According to G₀W₀@r²SCAN, triclinic (HCl)(AsCl4)(Cl2)Cl in P-1, no. 2 (start: r²SCAN) has a smallest direct quasiparticle gap from G0W0 on top of r2SCAN of 3.57 eV and a ΔE_g (direct minus fundamental, G0W0 from r²SCAN) of 0.04 eV.